Computed values

B3LYP-D4/C-PCM predicts that the fourth intermediate in the aqueous cleavage of the Ge-Sn bond of GeF3-SnH3 (a cluster model of GeSn) by F⁻ (3 further explicit waters, etchant at 1 mol/L, associative path; at this point: with the bond broken and a new group on the center) has an internuclear distance of the scissile Ge–Sn bond to the leaving group of 4.854 angstrom.

B3LYP-D4/C-PCM predicts that the third intermediate in the aqueous cleavage of the Ge-Sn bond of GeF3-SnH3 (a cluster model of GeSn) by HF2⁻ (3 further explicit waters, etchant at 1 mol/L, associative path; at this point: with the bond broken and a new group on the center) has an internuclear distance of the scissile Ge–Sn bond to the leaving group of 4.807 angstrom.

B3LYP-D4/C-PCM predicts that IM2 (aqueous Ge–Sn cleavage by OH⁻, Ge(OH)3-SnH3 cluster model of GeSn) (3 further explicit waters, etchant at 1 mol/L, associative path; at this point: with the bond broken and a new group on the center) has an internuclear distance of the scissile Ge–Sn bond to the leaving group of 4.206 angstrom.

B3LYP-D4/C-PCM gives the first transition state in the aqueous oxidation of the Ge-Sn bond of Ge(OH)3-SnH3 (a cluster model of GeSn) by HO2⁻ (3 further explicit waters, etchant at 1 mol/L, multistep oxidation; at this point: Ge-O forms) an internuclear distance of the scissile Ge–Sn bond to the leaving group of 2.620 angstrom, an absolute value of the imaginary frequency of 64 cm^-1, a forming Ge–O bond distance of 2.505 angstrom and a ∠(incoming group···central atom–leaving group) of 81 degrees.